Computed values

amorphous SiO2 surface carrying 4.1 × 10¹⁴ OH/cm², band of the antisymmetric Si-C stretch of CH3 bonded to Si (mixed with the rock of CH3 bonded to Si; skeletal bend at Si bonded to two C, N and O; one mode per cell) at the reacting site after the step O-H* + SiMe3(NEt2) → O-SiMe2(NEt2)* + CH4, cell covering 1.5 square nanometres; rev-vdW-DF2 (remark: not checked against measurements; one small patch, and a learned potential made the glass; the product may have lower forms); integrated IR absorption intensity per cell, polarised along the surface normal: 0.2 km/mol
β-Si3N4(0001) with 6.0 OH and 6.0 NH per nm², band of the antisymmetric deformation of CH3 bonded to N (mixed with the umbrella of CH3 bonded to N; 12 modes per cell) at the reacting site after the step O-H* + Hf(NMe2)4 → O-Hf(NMe2)3* + HNMe2, 1.5 nm² cell; r2SCAN+rVV10 (remark: not checked against measurements; the product may have lower forms); integrated IR absorption intensity per cell, polarised along the surface normal: 31 km/mol
amorphous InGaZnO4 surface carrying 6.9 × 10¹⁴ OH/cm², band of the bend of OH bonded to Ga and In (the lower in wavenumber of 2 such; one mode per cell) at the reacting site after the step O-ZrCl3* + H2O → O-ZrCl2(OH)* + HCl (earlier: ZrCl4 binds at O-H and loses Cl as HCl), cell covering 1.2 square nanometres; rev-vdW-DF2 (remark: not checked against measurements; one small patch, and a learned potential made the glass; other bonds also changed, which the equation doesn't show; the product may have lower forms); integrated IR absorption intensity per cell, polarised along the surface normal: 0.0 km/mol
aminated m-HfO2(001) (bridging NH2: 3.8 nm⁻², bridging OH: 3.8 nm⁻²), band of the antisymmetric N-H stretch of NH2 bonded to two Hf (3 modes per cell) at the reacting site before the step N-H* + HfCl4 → N-HfCl3* + HCl, cell covering 1.1 square nanometres; r2SCAN+rVV10 (remark: not checked against measurements); integrated IR absorption intensity per cell, polarised along the surface normal: 3.8 km/mol